First-principles data

formula, method, remark, dissociation energy at 0 K [eV]
the gas-phase dissociation La(NH2)⁻ → La⁻ + NH2, ωB97M-V//ωB97X-D3(BJ), not checked against measurements; an atom's spin-orbit lowering may be too small, 4.21
gas-phase dissociation TiCl3(OtBu)⁻ → TiCl3⁻ + OtBu, ωB97M-V//ωB97X-D3(BJ), not checked against measurements, 4.23